{"compound": "La0.5Y0.5VO3", "space_group": "P2_1/c", "system": "substitutionally disordered alloy", "method": "r2SCAN+U", "site-averaged size of the atomic-sphere spin moment on vanadium [μB]": 1.49}
{"compound": "Sc3In3ZrSe8", "space_group": "R-3m", "system": "Sc on Zr's site", "method": "r2SCAN+rVV10 with HSE06 band edges", "transition level ε(0/−1) measured from the VBM [eV]": 0.00, "transition level ε(0/−1) measured down from the CBM [eV]": 0.29}
{"compound": "MgRhCuAu (010) surface", "space_group": "Pmmm", "system": "RhCu-terminated, with MgAu beneath", "method": "r²SCAN", "electron work function [eV]": 4.80}
{"compound": "cubic Y2O3", "space_group": "Ia-3", "system": "Si on Y's site next to interstitial O", "method": "HSE", "E_bind (> 0 is attractive) for (Si_Y-O_i)[+1] from Si_Y[+1] + O_i[0] [eV]": 0.51, "E_bind (> 0 is attractive) for (Si_Y-O_i)[−1] from Si_Y[+1] + O_i[−2] [eV]": 1.02, "E_bind (> 0 is attractive) for (Si_Y-O_i)[−3] from Si_Y[−1] + O_i[−2] [eV]": -0.20}
{"compound": "Cu2S", "space_group": "P43212", "system": "interstitial Li", "method": "HSE", "transition level ε(+1/0) measured from the VBM [eV]": 1.72, "transition level ε(+1/0) measured down from the CBM [eV]": 0.02}
{"compound": "4H-SiC", "space_group": "P63mc", "system": "Si on C's site next to Ti on Si's site", "method": "HSE", "net magnetic moment of the defect with charge +1 [μB]": 1, "net magnetic moment of the defect with charge 0 [μB]": 0, "net magnetic moment of the defect with charge -1 [μB]": 1}
{"compound": "Bi2Te1.133Se1.867", "space_group": "R-3m", "system": "substitutionally disordered alloy", "method": "r2SCAN+rVV10", "mean atomic volume [Å^3/atom]": 31.5}
{"compound": "monoclinic HfO2", "space_group": "P21/c", "system": "C on O's site next to Sn on Hf's site", "method": "HSE", "remark": "the host may rearrange around C_O–Sn_Hf(+6); C_O–Sn_Hf(+6) may not be converged", "metastable transition level ε(+6/+5) measured from the VBM [eV]": 2.14, "metastable transition level ε(+6/+5) measured down from the CBM [eV]": 3.55}
{"compound": "BaCaMgAsP", "space_group": "Cmc2_1", "system": "vacant Ba site", "method": "r2SCAN+rVV10 with HSE06 band edges", "transition level ε(0/−1) measured from the VBM [eV]": 0.02, "transition level ε(0/−1) measured down from the CBM [eV]": 1.29, "transition level ε(−1/−2) measured from the VBM [eV]": 0.09, "transition level ε(−1/−2) measured down from the CBM [eV]": 1.22}
{"compound": "Nb2BN", "space_group": "Cmcm", "system": "(001) surface, ending in Nb2BN over Nb2BN", "method": "r²SCAN", "electron work function [eV]": 3.75}
{"compound": "ordered In1.5Al0.5O3", "space_group": "R-3", "system": "vacant In site", "method": "r2SCAN with HSE06 band edges", "unpaired-spin count for q = -2": 1, "unpaired-spin count for q = -3": 0.00}
{"compound": "Na2HfSi2O7", "space_group": "P-1", "system": "Mg substitutional on Na, Wyck. 2i, x/a = 0.26, y/b = 0.15, z/c = 0.51", "method": "r2SCAN with HSE06 band edges", "remark": "further charges may be stable", "unpaired-spin count for q = +1": 0.00, "unpaired-spin count for q = 0": 1}
{"compound": "NbAs (niobium monoarsenide)", "space_group": "I4_1md", "system": "molybdenum dissolved at low concentration", "method": "r²SCAN", "remark": "it replaces Nb", "heat of solution ΔH_sol at the solubility limit [eV]": 0.19, "ΔV on adding the solute [Å³ per solute atom]": -3.0}
{"compound": "BaBe2Si2O7", "space_group": "Pmn2_1", "system": "Be-on-Si antisite defect", "method": "r2SCAN with HSE06 band edges", "remark": "further charges may be stable", "luminescence band width at 300 K for capture of an electron by the defect with charge -1 [eV]": 0.88}
{"compound": "ordered Hf0.5Zr0.5O2", "space_group": "Pc", "system": "W substitutional on Hf, long-range-ordered alloy", "method": "PBE0", "transition level ε(+2/+1) measured from the VBM [eV]": 3.44, "transition level ε(+1/0) measured from the VBM [eV]": 3.82, "transition level ε(0/−1) measured from the VBM [eV]": 5.13}
{"compound": "YBS3O12", "space_group": "C2/c", "system": "interstitial H", "method": "DD-RSH-CAM", "transition level ε(+1/−1) measured from the VBM [eV]": 6.61, "transition level ε(+1/−1) measured down from the CBM [eV]": 3.98}
{"compound": "BaLaCuS3", "space_group": "Pnma", "system": "(100) surface, ending in half a plane of Cu over S, Ba, S, S, La, La, S, S, Ba, S and 2 Cu", "method": "r²SCAN", "surface energy [J m⁻²]": 0.58}
{"compound": "BiAlO3", "space_group": "R-3", "method": "r2SCAN+rVV10", "calculated electronic band gap [eV]": 3.35}
{"compound": "IrPt3Si4 (011) surface", "space_group": "Pm", "system": "terminated by 2 Si, with 2 Pt beneath", "method": "r²SCAN", "electron work function [eV]": 4.93}
{"compound": "Rb2CuTaSe4", "space_group": "Fddd", "system": "Cu-on-Ta antisite defect, in the growth limit that most favours this defect", "method": "r2SCAN+rVV10 with HSE06 band edges", "defect formation energy ΔHD,q (q = -4, EF = EV) [eV]": 11.79}
{"compound": "ordered Cu2Hg0.6Zn0.4SnS4 (001) surface", "space_group": "C2", "system": "terminated by half a layer of Hg, with S, Cu, S, Sn, S, Cu, S, Hg, S, Cu, S, Sn and S beneath, from the bulk band edges", "method": "r²SCAN", "VBM depth below vacuum [eV]": 5.01}
{"compound": "tetragonal barium yttrium tantalate", "system": "Tm substitutional on Y, in the growth limit that most favours this defect", "method": "r2SCAN with HSE06 band edges", "remark": "further charges may be stable", "defect formation energy ΔHD,q (q = 0, EF = EV) [eV]": 0.10}
{"compound": "MgNiO2", "space_group": "I4_1/amd", "method": "r2SCAN+U", "NN Mg–O separation [Å]": 2.09, "NN Ni–O separation [Å]": 2.10}
{"compound": "AlB2-type yttrium diboride (10-10) surface", "system": "Y-terminated, with B beneath", "method": "r²SCAN", "electron work function [eV]": 2.80}
{"compound": "ordered CuGa0.5Al0.5Te2", "space_group": "I-4", "system": "Ga-on-Cu antisite defect, 2a position (0, 0, 0), optimal growth conditions for forming this defect", "method": "r2SCAN+rVV10 with HSE06 band edges", "remark": "further charges may be stable", "defect formation energy ΔHD,q (q = +2, EF = EV) [eV]": 0.11, "defect formation energy ΔHD,q (q = 0, EF = EV) [eV]": 1.51}
{"compound": "BiMg2O2(PO4)", "space_group": "Cmcm", "system": "(010) face, terminated by half a layer of O, with BiMg2 beneath", "method": "r²SCAN", "out-of-plane displacement of outer oxygen atoms (positive away from the slab centre) [Å]": 0.33}
{"compound": "Ta4AlC3 MAX phase", "method": "r²SCAN", "NN Ta–C separation [Å]": 2.15, "NN Ta–Al separation [Å]": 2.86}
{"compound": "BaSbO2Cl", "space_group": "Cmcm", "system": "O-on-Cl antisite defect", "method": "r2SCAN with HSE06 band edges", "remark": "further charges may be stable", "transition level ε(+1/−1) measured from the VBM [eV]": 1.68, "transition level ε(+1/−1) measured down from the CBM [eV]": 2.30}
{"compound": "hexagonal boron nitride", "system": "vacant B site, in the growth limit that most favours this defect", "method": "r2SCAN+rVV10 with HSE06 band edges", "defect formation energy ΔHD,q (q = -3, EF = EV) [eV]": 18.43}
{"compound": "ordered Sc2Se0.5S2.5", "space_group": "C2/m", "system": "F substitutional on Se", "method": "r2SCAN with HSE06 band edges", "transition level ε(+1/0) measured from the VBM [eV]": 0.97, "transition level ε(+1/0) measured down from the CBM [eV]": 0.02}
{"compound": "CsNiI3 (10-10) surface", "space_group": "P6_3/mmc", "system": "Cs-terminated, with I beneath", "method": "r2SCAN+U+rVV10", "surface energy [J m⁻²]": 0.18}
{"compound": "cubic lanthanum aluminum oxide (100) surface", "space_group": "Pm-3m", "system": "terminated by half a layer of LaO, with AlO2 beneath", "method": "r²SCAN", "surface energy [J m⁻²]": 1.98}